Calculated properties

Q: What does HSE06 give for a Li atom occupying a Ga lattice site in cubic Al3GaP4 (space group #215) (ordered phase of the alloy)?
A: The lowest stable defect charge state is -2 e.

Task: estimate the DD-RSH-CAM result for a Hf atom occupying an Al lattice site in cubic AlGa3P4 (space group #215) (ordered phase of the alloy) (remark: a charge may not be stable; this method missed its lab check).
Answer: lowest stable defect charge state -1 e

Task: estimate the DD-RSH-CAM result for interstitial Ta in MgZn7Se8 (space group F-43m) (an ordered alloy) (remark: a lower state may be missing; a further charge may be stable; this method missed its lab check).
Answer: lowest stable defect charge state 0.00 e

Task: estimate the r2SCAN+rVV10 with HSE06 band edges result for a Cu atom occupying a Hf lattice site in CdI2-type hafnium(IV) sulfide (remark: a lower state may be missing; this method missed its lab check).
Answer: lowest stable defect charge state -3 e

Task: estimate the DD-RSH-CAM result for Ir on Ge's site in Ge4Se3S (space group P-1) (an ordered alloy, on the 2i site with 1 S + 2 Se neighbours at a mean 2.53 Å) (remark: a charge may not be stable).
Answer: lowest stable defect charge state -3 e

Task: estimate the DD-RSH-CAM result for P in an interstitial position in cubic CdMg3Te4 (space group #215) (ordered phase of the alloy) (remark: a lower state may be missing; this method missed its lab check).
Answer: lowest stable defect charge state -1 e

Q: What does DD-RSH-CAM give for a Re atom occupying an Al lattice site in cubic Al3InAs4 (space group #215) (ordered phase of the alloy)?
A: The lowest stable defect charge state is -1 e.

Q: What does HSE06 give for a Pt atom occupying a Ge lattice site in cristobalite-like germanium(IV) selenide (space group #122) (remark: a charge may not be stable; a further charge may be stable)?
A: The lowest stable defect charge state is -4 e.

Task: estimate the r2SCAN with HSE06 band edges result for Pb on C's site in Si2CN4 (space group Aea2) (remark: a charge may not be stable; the carriers may be the host's own; a further charge may be stable).
Answer: lowest stable defect charge state -3 e

Q: What does r2SCAN with HSE06 band edges give for Co on La's site in hexagonal La2O3 (space group P-3m1) (remark: a further charge may be stable; a charge may not be stable; this method missed its lab check)?
A: The lowest stable defect charge state is -4 e.

Q: What does DD-RSH-CAM give for W in an interstitial position in hafnium zirconate (HfZrO4) (space group #2) (ordered phase of the alloy) (remark: a lower state may be missing; this method missed its lab check)?
A: The lowest stable defect charge state is -2 e.

Q: What does HSE06 give for a Nb atom occupying a Zn lattice site in cubic Zn4SeS3 (space group #215) (ordered phase of the alloy)?
A: The lowest stable defect charge state is 0.00 e.

Task: estimate the r2SCAN+rVV10 with HSE06 band edges result for a Pd atom occupying a Zn lattice site in tetragonal ZnMgSe2 (space group #115) (ordered phase of the alloy) (remark: a charge may not be stable).
Answer: lowest stable defect charge state -2 e

Task: estimate the DD-RSH-CAM result for Re on Hf's site in HfSiO4 (space group I41/amd) (remark: the carriers may be the host's own; a charge may not be stable).
Answer: lowest stable defect charge state -3 e

Q: What does DD-RSH-CAM give for I on Sb's site in zinc-blende GaSb (space group F-43m) (remark: a charge may not be stable; a further charge may be stable)?
A: The lowest stable defect charge state is -2 e.

Task: estimate the r2SCAN with HSE06 band edges result for a C atom occupying a B lattice site in monoclinic Al7BN8 (space group #8) (ordered phase of the alloy) (remark: a further charge may be stable; this method missed its lab check).
Answer: lowest stable defect charge state -2 e